{"compound": "SrBiO3", "space_group": "P21/c", "system": "+3% biaxial strain in the (010) plane, other dimensions held", "method": "M06-HF", "calculated smallest direct gap [eV]": 7.567, "optical transition energy (median) [eV]": 12.47}
{"compound": "GaBN2", "space_group": "#160", "method": "SCAN", "hole effective mass (harmonic mean over directions) [m0]": 0.556}
{"compound": "Pd2Co3Pt2Ni intermetallic", "space_group": "#119", "system": "-0.75% biaxial strain in the (100) plane", "method": "PBEsol", "remark": "doubtful: the cells may differ in a second way, such as a distortion that only some of them made, so their differences needn't come from the stated change", "density of states within about 0.2 eV of the Fermi energy [states/eV per atom]": 1.175}
{"compound": "V5Al4 intermetallic", "space_group": "#139", "method": "optB88-vdW", "density of states within about 0.2 eV of the Fermi energy [states/eV per atom]": 0.585}
{"compound": "Si3CO8", "space_group": "#5", "method": "PBEsol", "cell volume per atom [Å³ per atom]": 14.1}
{"compound": "WPd2Pt", "space_group": "I4/mmm", "system": "+3% biaxial strain in the (001) plane", "method": "MS-B86bl", "density of states within about 0.2 eV of the Fermi energy [states/eV per atom]": 0.680, "mean Fermi speed [10⁵ m/s]": 4.086}
{"compound": "3R-Lu2CCl2", "system": "at 3 GPa", "method": "rev-vdW-DF2", "cell volume per atom [Å³ per atom]": 18.9}
{"compound": "Hf2NiSi3 (hafnium nickel silicide)", "space_group": "#69", "method": "MACE-MPA-0 (machine-learned potential)", "B_0 [GPa]": 147}